DFT results

* AuBiOSe (R3m, rhombohedral): MACE-MPA-0 (machine-learned potential) elastic stiffness coefficient c11 76.61 GPa, elastic stiffness coefficient c12 83.50 GPa, elastic stiffness coefficient c13 23.04 GPa, elastic stiffness coefficient c33 27.10 GPa, elastic stiffness coefficient c44 2.03 GPa
* MnFeCo₂Ni₄ (Pmm2, orthorhombic), +3% shear deformation between [010] and [001]: PBEsol density of electronic states g(E) within roughly 0.2 eV on either side of the Fermi level 0.985 states/eV per atom, DOS spin polarization near EF -9.03 %, largest local spin magnetic moment μ_spin 2.894 Bohr magnetons, E_strain 4.522 meV/atom, shear stress τ 4.575 GPa
* LiSrN (P4₂/mmc, tetragonal): PET-MAD-S 1.6 (machine-learned potential) shear modulus (VRH average) 30.98 GPa, E_Hill 78.34 GPa, elastic stiffness coefficient c11 115.1 GPa, elastic stiffness coefficient c12 19.23 GPa, elastic stiffness coefficient c13 30.69 GPa, elastic stiffness coefficient c33 107.1 GPa
* half-Heusler TiCoAs (F-43m): PET-OMat-S (machine-learned potential) (remark: without LO-TO splitting) top zone-centre optical mode 274 1/cm